First-principles data

- SrPd₃Au₂ [P6/mmm, #191]: PBEsol electronic DOS in a window of about ±0.4 eV centered on the Fermi energy 0.592 states/eV per atom
- Nb₃Au [Pm-3n, #223], Zr(Au), doped with 6.25% zirconium: PBEsol electronic DOS in a window of about ±0.4 eV centered on the Fermi energy 1.112 states/eV per atom
- Ta₂W₃C₅ [P-6m2, #187]: vdW-DF-cx electronic DOS in a window of about ±0.4 eV centered on the Fermi energy 0.421 states/eV per atom
- Y₂OsNiSi₃Ge [Pm, #6]: HSE06 electronic DOS in a window of about ±0.4 eV centered on the Fermi energy 0.356 states/eV per atom, Y₂OsNiGe₄–Y₂OsNiSi₄ mixing energy (Amm2 endmembers as reference) -31.48 meV atom⁻¹
- Y₂HfIrSi₂ [P-4m2, #115]: SOGGA electronic DOS in a window of about ±0.4 eV centered on the Fermi energy 0.762 states/eV per atom
- Sr₂Au₃Sn₄Ge [P-4m2, #115]: TASK electronic DOS in a window of about ±0.4 eV centered on the Fermi energy 0.285 states/eV per atom
- CrMn₂AuN [P2, #3]: PBEsol electronic DOS in a window of about ±0.4 eV centered on the Fermi energy 0.834 states/eV per atom, maximum spin magnetic moment on a single atom 2.661 Bohr magnetons
- ScHf₂Zn₉ [C2/m, #12], Ga(Zn) (site 2 of 3), 1 out of 27: r2SCAN electronic DOS in a window of about ±0.4 eV centered on the Fermi energy 0.574 states/eV per atom
- Rb₃PtO₄ [I4/mmm, #139]: EV93 electronic DOS in a window of about ±0.4 eV centered on the Fermi energy 0.967 states/eV per atom
- L12 NbRu3 [Pm-3m]: WC electronic DOS in a window of about ±0.4 eV centered on the Fermi energy 1.116 states/eV per atom
- ZrSnS2Te2 [P-3m1]: rev-vdW-DF2 electronic DOS in a window of about ±0.4 eV centered on the Fermi energy 0.536 states/eV per atom
- LiIn₂BiS₂ [I-4m2, #119]: HSE06 electronic DOS in a window of about ±0.4 eV centered on the Fermi energy 0.074 states/eV per atom